Simulation summary

DFT-r2SCAN run on BaSrScRuO6 in F-43m, cubic (remark: not the ground state) finished: bulk modulus = 165 GPa